Simulation summary

With MS-PBEl, we obtain for the (100) surface of CaCu2Al2 in P4/nmm (8.3 Å film) (remark: doubtful: it includes the strain energy of another functional's geometry) a surface formation energy of 1.09 J/m2.

Calculations on a (100)-oriented Ru<sub>2</sub>NiCuAl<sub>4</sub> surface in I4mm, tetragonal (slab thickness = 10.0 Å) with HSE12s (remark: doubtful: it includes the strain energy of another functional's geometry) yield a surface formation energy of 2.15 J/m2.

With MACE-MPA-0 (machine-learned potential), we obtain for a (110)-oriented ZrTi<sub>3</sub>Nb<sub>3</sub> surface in P2<sub>1</sub>/m, monoclinic (slab thickness = 7.7 Å) a surface formation energy of 1.84 J/m2.

Calculations on a (11-20)-oriented MgCu<sub>2</sub>Se<sub>2</sub> surface in R-3m, rhombohedral (slab thickness = 15.7 Å) with DFT-r2SCAN yield a surface formation energy of 0.50 J/m2.

With DFT-HSE06, we obtain for a (100)-oriented Pt<sub>4</sub>Ni<sub>3</sub>Ga surface in I4/mmm, tetragonal (slab thickness = 3.8 Å) (remark: doubtful: it includes the strain energy of another functional's geometry) a surface formation energy of 1.86 J/m2.

With MACE-MPA-0 (machine-learned potential), we obtain for a (100)-oriented PuOs<sub>2</sub>Si<sub>2</sub> surface in I4/mmm, tetragonal (slab thickness = 8.2 Å) a surface formation energy of 2.14 J/m2.

Calculations on a (010)-oriented La<sub>3</sub>NPBi surface in P2<sub>1</sub>/m, monoclinic (slab thickness = 4.3 Å) with PET-OMat-S (machine-learned potential) yield a surface formation energy of 0.63 J/m2.

With DFT-PBEsol, we obtain for a (010)-oriented InGa<sub>4</sub>AlSb<sub>6</sub> surface in Cm, monoclinic (slab thickness = 19.6 Å) a surface formation energy of 0.46 J/m2.

With r2SCAN+D3(BJ), we obtain for the (11-20) surface of Zr4GeC2S in P-6m2 (6.7 Å film) (remark: doubtful: it includes the strain energy of another functional's geometry) a surface formation energy of 2.44 J/m2.

Calculations on a (10-10)-oriented MoNiAs surface in P-62m, hexagonal (slab thickness = 15.5 Å) with DFT-r2SCAN yield a surface formation energy of 1.80 J/m2.

With r2SCAN+SOC, we obtain for a (101)-oriented HfNb<sub>2</sub>Si<sub>2</sub> surface in P4/mbm, tetragonal (slab thickness = 10.8 Å) (remark: doubtful: it includes the strain energy of another functional's geometry) a surface formation energy of 2.72 J/m2.

With BEEF-vdW, we obtain for a (10-10)-oriented D019 TiCo<sub>3</sub> surface (slab thickness = 8.7 Å) (remark: doubtful: it includes the strain energy of another functional's geometry) a surface formation energy of 2.36 J/m2.

With AM05, we obtain for a (110)-oriented Sr<sub>2</sub>Ca surface in I4/mmm, tetragonal (slab thickness = 5.8 Å) (remark: doubtful: it includes the strain energy of another functional's geometry) a surface formation energy of 0.56 J/m2.

With r2SCAN+D3(BJ), we obtain for a (010)-oriented InAl<sub>2</sub>Sb<sub>3</sub> surface in Cc, monoclinic (slab thickness = 13.3 Å) a surface formation energy of 0.67 J/m2.

With DFT-r2SCAN, we obtain for a (110)-oriented IrRhIn<sub>2</sub> surface in Fm-3m, cubic (slab thickness = 9.1 Å) a surface formation energy of 1.22 J/m2.

With DFT-PBEsol, we obtain for a (100)-oriented Pd<sub>4</sub>Au<sub>2</sub>Cu<sub>5</sub> surface in C2/m, monoclinic (slab thickness = 6.4 Å) a surface formation energy of 1.84 J/m2.